{"formula": "orthorhombic K2NaInP2", "sg": "Ibam", "xc": "r²SCAN and r²SCAN+rVV10", "highest infrared-active longitudinal optical mode frequency [cm-1]": 293}
{"formula": "orthorhombic FeGaO3", "xc": "r²SCAN+U and HSE06", "highest infrared-active longitudinal optical mode frequency [cm-1]": 759}
{"formula": "SrPd4O8", "sg": "R-3m", "xc": "PBEsol+U", "highest infrared-active longitudinal optical mode frequency [cm-1]": 603}
{"formula": "indium β-alumina (InAl11O17)", "xc": "r2SCAN", "highest infrared-active longitudinal optical mode frequency [cm-1]": 1043}
{"formula": "monoclinic Mg2FeTa2O8", "sg": "C2/c", "xc": "r²SCAN+U and HSE06", "highest infrared-active longitudinal optical mode frequency [cm-1]": 862}
{"formula": "trigonal CaMg2AsP", "sg": "P3m1", "xc": "r2SCAN", "highest infrared-active longitudinal optical mode frequency [cm-1]": 363}
{"formula": "monoclinic La2TiVS6", "sg": "P2_1/c", "xc": "r²SCAN and PBEsol+U", "highest infrared-active longitudinal optical mode frequency [cm-1]": 372}
{"formula": "tetragonal CdZnS2", "sg": "P-4m2", "xc": "r2SCAN", "highest infrared-active longitudinal optical mode frequency [cm-1]": 320}
{"formula": "rhombohedral TlNdS2", "sg": "R-3m", "xc": "r²SCAN and r²SCAN+rVV10", "highest infrared-active longitudinal optical mode frequency [cm-1]": 279}
{"formula": "monoclinic Ba4O3F2", "sg": "C2/m", "xc": "r2SCAN", "highest infrared-active longitudinal optical mode frequency [cm-1]": 411}
{"formula": "tetragonal AlPO4", "sg": "I-4", "xc": "r2SCAN", "highest infrared-active longitudinal optical mode frequency [cm-1]": 1240}
{"formula": "Fe2Cr(PO4)3", "sg": "R-3c", "xc": "r²SCAN+U and HSE06", "highest infrared-active longitudinal optical mode frequency [cm-1]": 1291}
{"formula": "Cu2CrSe4", "sg": "I-42m", "xc": "r²SCAN and r²SCAN+rVV10", "highest infrared-active longitudinal optical mode frequency [cm-1]": 378}
{"formula": "triclinic Sc4Ti3O12", "sg": "P1", "xc": "r2SCAN", "highest infrared-active longitudinal optical mode frequency [cm-1]": 805}
{"formula": "AgSb2F11", "sg": "I4/mcm", "xc": "r2SCAN", "remark": "has imaginary modes", "highest infrared-active longitudinal optical mode frequency [cm-1]": 709}
{"formula": "rhombohedral HgGa4P4Se", "sg": "R3m", "xc": "r2SCAN", "highest infrared-active longitudinal optical mode frequency [cm-1]": 386}
{"formula": "monoclinic FeCr2Se4", "sg": "C2/m", "xc": "r²SCAN and PBEsol+U", "highest infrared-active longitudinal optical mode frequency [cm-1]": 287}
{"formula": "monoclinic ThTi2O6", "sg": "C2/c", "xc": "r2SCAN", "highest infrared-active longitudinal optical mode frequency [cm-1]": 815}
{"formula": "In3GaN4", "sg": "Cm", "xc": "r2SCAN", "highest infrared-active longitudinal optical mode frequency [cm-1]": 636}
{"formula": "triclinic Na4PuO4(OH)3·2H2O", "sg": "P-1", "xc": "r²SCAN and HSE06", "highest infrared-active longitudinal optical mode frequency [cm-1]": 3748}
{"formula": "CuC4ONH7Cl", "sg": "C2/m", "xc": "r²SCAN and r²SCAN+rVV10", "highest infrared-active longitudinal optical mode frequency [cm-1]": 3145}
{"formula": "CaMg2N2", "sg": "P-3m1", "xc": "r2SCAN", "highest infrared-active longitudinal optical mode frequency [cm-1]": 657}
{"formula": "half-Heusler TaPtGa", "xc": "r2SCAN", "highest infrared-active longitudinal optical mode frequency [cm-1]": 222}
{"formula": "rutile GeO2", "xc": "r2SCAN", "highest infrared-active longitudinal optical mode frequency [cm-1]": 822}